We ran HSE06 on r²SCAN geometries on an O atom (bonded to 1 Ga and 2 Zn; 3.45 Å from the defect) at an O vacancy holding one H (charge +1; as H on metal; the missing O was bonded to 1 Ga and 2 Zn; nearest metals Ga at 1.7 Å, Zn at 2.0 Å, Ga at 3.0 Å, Zn at 3.1 Å and Ga at 3.7 Å) in underdense amorphous InGaZnO4 of density 5.53 g/cm³ (remark: such values missed their lab check; a learned potential made the glass) and found that its electric quadrupole coupling constant C_Q of the O-17 nucleus is -5.74 MHz.